Computed values

Within an independent-particle absorption spectrum (r²SCAN+rVV10, shifted to G0W0's gap), Rb2Ni3Se4 (Fddd) (gap: G0W0, wavelength: 589, thickness: 500) is found to have a theoretical height of the onset of absorption above the band gap of 0.32 eV, a refractive index at 589 nm of 3.25 and a birefringence at 589 nm of 1.896. Within r2SCAN meta-GGA, monoclinic CeNb5O14 (P2_1/m, No. 11) is found to have a largest atomic moment of 0.91 μB, a magnetisation of 0.00 T and a lead of parallel spins over the best other order of -4 meV per magnetic atom. Within r2SCAN meta-GGA, cubic LiNiZn2 (Fm-3m, No. 225) is found to have a formation energy of -0.23 eV per atom. Within DFT (PBE), monoclinic Cs3GdCl6 (P2_1/c, No. 14) is found to have a net magnetic moment of 0.70 μB per atom. Within DFT (PBE), cubic Ti4Fe3Rh (Im-3m, No. 229) is found to have a formation energy of -0.48 eV per atom. HfNI (R-3m) was studied in DFT (PBE), where its density equals 7.62 g/cm³, its energy above competing phases equals 59 meV/atom and its cohesive energy equals 5.70 eV/atom. monoclinic NaSO2 (P2/c, No. 13) was studied in HSE06 hybrid DFT, where its theoretical band gap equals 3.46 eV. Within r2SCAN meta-GGA, tetragonal CsZn4SbP2 (P4/mmm, No. 123) is found to have a formation energy of -0.34 eV per atom. Within r²SCAN+rVV10, orthorhombic SrMnSb2 (Imm2, No. 44) is found to have a volume of 28.0 Å³ per atom. Li2NiFe2O5 (Cmcm) was studied in r²SCAN+U, where its largest atomic moment equals 3.94 μB, its magnetisation equals 0.00 T and its lead of parallel spins over the best other order equals -151 meV per magnetic atom. trigonal HBO2 (P3_1, No. 144) was studied in r2SCAN meta-GGA, where its net magnetic moment equals 0.00 μB per atom. trigonal PtBi2 (P31m, No. 157) was studied in r2SCAN meta-GGA, where its bulk modulus equals 43 GPa. Within r²SCAN+U, orthorhombic CaFeO2Cl (Cmcm, No. 63) is found to have a net magnetic moment of 0.00 μB per atom. orthorhombic MnCo2B3 (P2_12_12_1, No. 19) was studied in r2SCAN meta-GGA, where its formation energy equals -0.30 eV per atom. Within HSE06 hybrid DFT, cubic ZrO2 (P-43m, No. 215) is found to have a net magnetic moment of 0.00 μB per atom. Within r2SCAN meta-GGA, trigonal LiYPt2P2 (P-3m1, No. 164) is found to have a net magnetic moment of 0.00 μB per atom. monoclinic Na4ScO2F3 (C2/m, No. 12) was studied in HSE06 hybrid DFT, where its theoretical least direct gap equals 5.57 eV. orthorhombic RbKAuAs (Pbcm, No. 57) was studied in HSE06 hybrid DFT, where its theoretical band gap equals 1.58 eV. Within r2SCAN meta-GGA, SrCu2As2 (I4/mmm) is found to have a formation energy of -0.61 eV per atom. Within r2SCAN meta-GGA, monoclinic KTlPb2S3 (Pm, No. 6) is found to have a volume of 30.6 Å³ per atom. RbMnBr3 (Pm-3m) was studied in r2SCAN meta-GGA, where its net magnetic moment equals 0.00 μB per atom. tetragonal Ag4IrO4 (I4/m, No. 87) was studied in r2SCAN meta-GGA, where its theoretical least direct gap equals 0.60 eV. tetragonal ThRhSi (I4_1md, No. 109) (element: H) was studied in r2SCAN meta-GGA, where its theoretical band gap once filled with H equals 0.00 eV. Within r2SCAN meta-GGA, tetragonal Fe5GeB2 (I4/mcm, No. 140) is found to have a formation energy of -0.16 eV per atom.